Calculations on ZnSiSb₂ (I-42d) with r2SCAN+rVV10, averaged at 300 K yield an average hole effective mass of 0.27 m0. With r2SCAN+rVV10, averaged at 300 K, we obtain for CrNa₂As (Cmcm) an average hole effective mass of 0.98 m0. With r2SCAN, averaged at 300 K, we obtain for Ca₂AsI (R-3m) an average hole effective mass of 1.69 m0. Calculations on TlCsCl₂ (Pm) with r2SCAN, averaged at 300 K yield an average hole effective mass of 0.784 m0.